OH-terminated α-cristobalite SiO₂(101) with 4.9 single Si-OH groups per nm², band of the O-H stretch of OH bonded to B (one mode per cell) at the reacting site before the step B-O-H* + HfCl4 → B-O-HfCl3* + HCl (earlier: BCl3 binds at O-H and loses Cl as HCl, then H2O replaces the grafted group's Cl with OH, releasing HCl (twice)), cell area 1.6 nm² | GGA-PBEsol | d_avg of the bonds involved in the stretching mode 0.973 angstrom